Within r2SCAN meta-GGA, Al on Hf's site next to N on O's site in monoclinic HfO2 (P21/c) (charge +2, at a 3-fold site of O, C1 symmetry, local vibrational mode: the only one) is found to have a share of the mode's kinetic energy (on the defect's N) of 0.55, a share of the mode's kinetic energy (on an O 1.43 Å from the defect's N) of 0.29, a share of the mode's kinetic energy (on an O 1.47 Å from the defect's N) of 0.13 and a share of the mode's kinetic energy (on an Al 1.89 Å from the defect's N) of 0.02.